First-principles data

Within HSE06@PBE, As2CaCd2 (P-3m1) (ε_biax = -0.5% in the (0001) plane) is found to have a calculated band gap of 0.83 eV.
CoNiGeSi (Pmm2) (+2.4% uniaxial strain along [001]) was studied in PET-OMat-S (machine-learned potential) (remark: doubtful: it relaxed to a cell whose proportions differ from the given one's by over 8%), where its volume equals 12.4 Å³ per atom.
Within PET-OMAD-S (machine-learned potential), AuCu2I3 (P3m1) is found to have an elastic constant C44 of 10.87 GPa.
Within DFT (PBEsol), Co2Pd5Pt (P4/mmm) is found to have a volume of 13.7 Å³ per atom.
Within DFT (PBEsol), LaO6Sc2Ti (P-3m1) is found to have a density of states within about 0.2 eV of the Fermi level of 0.457 states/eV per atom, a spin polarisation near the Fermi level of 90.44 % and a largest spin moment on one atom of 0.862 μB.
Mn2V (P63/mmc) was studied in DFT-LDA (remark: doubtful: it includes the strain energy of another functional's geometry), where its formation energy equals -0.15 eV per atom.
CoIr2 (P-3m1) (+3% biaxial strain in the (0001) plane, other dimensions held) was studied in DFT (PBEsol), where its magnetic moment equals 0.58 μB per atom.
sellaite (F2Mg) (ε_biax = -3.6% in the (001) plane) was studied in RPBE, where its calculated band gap equals 7.65 eV. Experimentally, unstrained F2Mg (P42/mnm) has a band gap of 12.2 eV.